Simulation summary

## layered hexagonal phase of AlN with an yttrium cation fraction of 33.3%, constrained to stay flat, epitaxially strained to the (0001) plane of the wurtzite phase at -1% biaxial strain, single Al32Y16N48 SQS
r²SCAN+rVV10 results
remark: not checked against measurements
energy difference from the wurtzite film, E − E_film(wurtzite): 388.5 meV per formula unit

## AlN in the layered hexagonal phase constrained flat, with anion-site O at 6.25% and compensating cation vacancies at 2.08% of cation sites, clamped to the wurtzite phase's (0001) plane at -2% biaxial strain, Al47N45O3 cell
r²SCAN results
remark: not checked against measurements
energy difference from the wurtzite film, E − E_film(wurtzite): 568.3 meV per formula unit

## Al0.75Sc0.25N in the layered hexagonal phase constrained flat, with anion-site O at 6.25% and compensating cation vacancies at 2.08% of cation sites, epitaxially strained to the (0001) plane of the wurtzite phase at -1% biaxial strain, single Al35Sc12N45O3 SQS
PBEsol results
remark: not checked against measurements
energy difference from the wurtzite film, E − E_film(wurtzite): 308.7 meV per formula unit

## (Mg, Hf) co-doped layered hexagonal AlN with 8.33% Mg and 8.33% Hf on the cation sites, layers held flat, epitaxially strained to the (0001) plane of the wurtzite phase at -1% biaxial strain, single Al40Mg4Hf4N48 SQS
r²SCAN+rVV10 results
remark: not checked against measurements
energy difference from the wurtzite film, E − E_film(wurtzite): 396.7 meV per formula unit